- a (110) superlattice of rutile TiO2 and HfO2, 2 and 1 cation planes in turn, stress-free, space group P-1, the ideal rutile cell's axes a ≤ b, single domain at 0 K and fixed strain: DFT (LDA) (remark: the same calculation in r2SCAN+rVV10 missed its lab check; the rutile cell can't hold a distortion that may lower it; undoped rutile TiO2 comes out much too soft) effective dielectric permittivity across the layers for a field swing of ±1 MV/cm 65.6, field-induced out-of-plane polarization at 1 MV/cm 5.72 μC/cm2, energy-storage density W at E = 1 MV/cm (E ⊥ layers) 2.84 J/cm³
- perovskite-type KTaO3, (001) film at 0% biaxial strain, space group Pm-3m, pseudocubic axes a ≤ b, single domain at 0 K and fixed strain: DFT-PBEsol (remark: the same calculation in r2SCAN+rVV10 missed its lab check; the soft mode is very sensitive to the pseudopotentials) ΔD/(ε0 ΔE) normal to the film between E = ±1 MV/cm 152, out-of-plane induced polarization at 1 MV/cm 13.39 μC/cm2, stored energy density U (E = 1 MV/cm, out of plane) 4.98 J/cm³
- Ruddlesden-Popper-type Ca2TiO4, (001) film at -2% biaxial strain, space group Pbca, the ideal Ruddlesden-Popper cell's axes a ≤ b, single domain at 0 K and fixed strain: DFT (LDA) (remark: the same calculation in r2SCAN+rVV10 missed its lab check) ΔD/(ε0 ΔE) normal to the film between E = ±1 MV/cm 18.6, out-of-plane induced polarization at 1 MV/cm 1.56 μC/cm2, stored energy density U (E = 1 MV/cm, out of plane) 0.78 J/cm³
- periodic (001) heterostructure of alternating B1-phase MgO and BeO layers, 4 and 2 cation planes in turn, stress-free, space group Pmn21, pseudocubic axes a ≤ b, single domain at 0 K and fixed strain: r2SCAN+rVV10 with PBEsol's Born charges and ε∞ (remark: not checked against measurements; the rock-salt cell is probably only metastable; r2SCAN+rVV10 misses the rise in permittivity seen in real (Be,Mg)O films) effective dielectric permittivity across the layers for a field swing of ±1 MV/cm 12.0, field-induced out-of-plane polarization at 1 MV/cm 0.97 μC/cm2, energy-storage density W at E = 1 MV/cm (E ⊥ layers) 0.49 J/cm³
- perovskite-type BaTiO3, (111) film at +2% biaxial strain, space group Cm, pseudocubic axes a ≤ b ≤ c, single domain at 0 K and fixed strain: DFT-PBEsol (remark: the same calculation in r2SCAN+rVV10 missed its lab check; the cell is polar, so this may be a frozen ferroelectric's response) ΔD/(ε0 ΔE) normal to the film between E = ±1 MV/cm 38.0, out-of-plane induced polarization at 1 MV/cm (stiffer sense) 3.25 μC/cm2, out-of-plane energy storage density at 1 MV/cm (stiffer polarity) 1.62 J/cm³
- perovskite (SrTiO3)_4 containing 1 substitutional Hf at Ti positions, P2 film in (001) orientation, epitaxial strain η = +3%, pseudocubic axes chosen so that a ≤ b, one domain, lattice vectors held fixed, T = 0 K: DFT-PBEsol (remark: the same calculation in r2SCAN+rVV10 missed its lab check; for one orientation of the dopants; the cell is polar, so this may be a frozen ferroelectric's response; its symmetry isn't settled; omits the quantum motion that keeps real SrTiO3 non-polar) ΔD/(ε0 ΔE) normal to the film between E = ±1 MV/cm 114, out-of-plane induced polarization at 1 MV/cm 10.01 μC/cm2, stored energy density U (E = 1 MV/cm, out of plane) 3.49 J/cm³
- rutile TiO2, (001) epilayer with 25% of the coherency strain for WO2, I-4 structure, axes of the rutile prototype with a ≤ b, monodomain at 0 K, mechanically clamped: r2SCAN+rVV10 with PBEsol's Born charges and ε∞ (remark: this method missed its lab check; its symmetry isn't settled; undoped rutile TiO2 comes out much too soft) ΔD/(ε0 ΔE) normal to the film between E = ±1 MV/cm 403, out-of-plane induced polarization at 1 MV/cm 35.59 μC/cm2, stored energy density U (E = 1 MV/cm, out of plane) 18.49 J/cm³
- perovskite-type SrTiO3, (110) thin film, 0% in-plane biaxial strain, R3c, pseudocubic setting with a ≤ b, single domain, clamped cell, 0 K: DFT-PBEsol (remark: the same calculation in r2SCAN+rVV10 missed its lab check; functionals disagree on how polar it is; seems to include a switch that may be irreversible; the cell is polar, so this may be a frozen ferroelectric's response; its symmetry isn't settled; omits the quantum motion that keeps real SrTiO3 non-polar) ΔD/(ε0 ΔE) normal to the film between E = ±1 MV/cm 310, out-of-plane induced polarization at 1 MV/cm (stiffer sense) 10.13 μC/cm2, out-of-plane energy storage density at 1 MV/cm (stiffer polarity) 4.13 J/cm³
- anatase modification of TiO2, (001) film clamped to the lattice of CaRuO3, space group I41/amd, the ideal anatase cell's axes a ≤ b, single domain at 0 K and fixed strain: DFT-PBEsol (remark: the same calculation in r2SCAN+rVV10 missed its lab check) ΔD/(ε0 ΔE) normal to the film between E = ±1 MV/cm 29.1, out-of-plane induced polarization at 1 MV/cm 2.49 μC/cm2, stored energy density U (E = 1 MV/cm, out of plane) 1.25 J/cm³
- (La, N) co-substituted perovskite SrHfO3 (1 La on Sr sites and 1 N on O sites per 8 formula units), lowest-energy config. found, stress = 0, SG Pm, pseudocubic a ≤ b ≤ c, single domain, 0 K, const. strain: DFT (LDA) (remark: not checked against measurements) large-signal εr (E ∥ c, ±1 MV/cm) 31.4, polarization change ΔP along c under an applied field of 1 MV/cm 2.69 μC/cm2, Wst (1 MV/cm, E ∥ c) 1.35 J/cm³
- rutile TiO2 with 2 Al for Ti and 1 O vacancy in 16 formula units, lowest arrangement found, (001) film at +2% biaxial strain, space group Cm, the ideal rutile cell's axes a ≤ b, single domain at 0 K and fixed strain: DFT-PBEsol (remark: the same calculation in r2SCAN+rVV10 missed its lab check; the rutile cell can't hold a distortion that may lower it; seems to include a switch that may be irreversible; the cell is polar, so this may be a frozen ferroelectric's response; undoped rutile TiO2 comes out much too soft) ΔD/(ε0 ΔE) normal to the film between E = ±1 MV/cm 297, out-of-plane induced polarization at 1 MV/cm (stiffer sense) 9.57 μC/cm2, out-of-plane energy storage density at 1 MV/cm (stiffer polarity) 3.95 J/cm³
- perovskite-type SrHfO3, epitaxial (001) film, in-plane biaxial strain of 0%, orthorhombic Pnma, pseudocubic a ≤ b, monodomain, 0 K, strain held fixed: r2SCAN+rVV10 with PBEsol's Born charges and ε∞ (remark: not checked against measurements) ΔD/(ε0 ΔE) normal to the film between E = ±1 MV/cm 27.3, out-of-plane induced polarization at 1 MV/cm 2.33 μC/cm2, stored energy density U (E = 1 MV/cm, out of plane) 1.17 J/cm³
- superlattice of alternating rutile TiO2 and ZrO2 layers in the (110) orientation, 1 and 3 cation planes in turn, stress-free, space group Pm, the ideal rutile cell's axes a ≤ b, single domain at 0 K and fixed strain: DFT (LDA) (remark: the same calculation in r2SCAN+rVV10 missed its lab check; the cell is polar, so this may be a frozen ferroelectric's response; undoped rutile TiO2 comes out much too soft) effective dielectric permittivity across the layers for a field swing of ±1 MV/cm 39.0, field-induced out-of-plane polarization at 1 MV/cm 3.36 μC/cm2, energy-storage density W at E = 1 MV/cm (E ⊥ layers) 1.66 J/cm³
- (La, F) co-doped anatase TiO2 (1 La_Ti + 1 F_O in 16 f.u.), lowest arrangement found, stress-free, space group Pm, the ideal anatase cell's axes a ≤ b, single domain at 0 K and fixed strain: r2SCAN+rVV10 with PBEsol's Born charges and ε∞ (remark: this method missed its lab check; the cell is polar, so this may be a frozen ferroelectric's response) a-axis relative permittivity between −1 and +1 MV/cm 51.3, ΔPa at E = 1 MV/cm (stiffer polarity) 4.44 μC/cm2, Wst (1 MV/cm, E ∥ a, stiffer sense) 2.20 J/cm³, P(1 MV/cm) − P(0) along a in the softer sense 4.46 μC/cm2, volumetric energy density on charging to 1 MV cm⁻¹ in the dielectrically softer sense along a 2.21 J/cm³
- perovskite SrTiO3 with 1 La for Sr and 1 Al for Ti in 4 formula units, lowest arrangement found, (111) film at -2% biaxial strain, space group P1, pseudocubic axes a ≤ b ≤ c, single domain at 0 K and fixed strain: DFT-PBEsol (remark: the same calculation in r2SCAN+rVV10 missed its lab check; for one orientation of the dopants; the cell is polar, so this may be a frozen ferroelectric's response; omits the quantum motion that keeps real SrTiO3 non-polar) ΔD/(ε0 ΔE) normal to the film between E = ±1 MV/cm 77.4, out-of-plane induced polarization at 1 MV/cm (stiffer sense) 6.42 μC/cm2, out-of-plane energy storage density at 1 MV/cm (stiffer polarity) 3.07 J/cm³
- anatase modification of SnO2, stress-free, space group I41/amd, the ideal anatase cell's axes a ≤ b, single domain at 0 K and fixed strain: DFT (LDA) (remark: the same calculation in r2SCAN+rVV10 missed its lab check) differential permittivity along b averaged over fields from −1 to +1 MV/cm 9.78, b-axis polarization induced by an electric field of 1 MV/cm 0.78 μC/cm2, energy storage density at 1 MV/cm along b 0.39 J/cm³